{"compound": "InPd3(10-10) slab", "space_group": "P63/mmc, No. 194", "system": "slab thickness = 9.8 Å", "method": "r2SCAN", "E_vac − EF [eV]": 4.69}
{"compound": "Sc2Te3", "space_group": "P-1, No. 2", "system": "Sc-site Zr (site 2 of 5), sublattice concentration 1/16", "method": "r²SCAN+SOC", "remark": "doubtful: it includes the strain energy of another functional's geometry", "substitution energy [eV]": 1.17}
{"compound": "Cd6SSe6Sn2Te", "space_group": "Amm2, No. 38", "method": "BEEF-vdW", "V/N [Å³/atom]": 25.6}
{"compound": "FeGaIrMn", "space_group": "F-43m, No. 216", "method": "HSE06", "remark": "doubtful", "V/N [Å³/atom]": 14.1}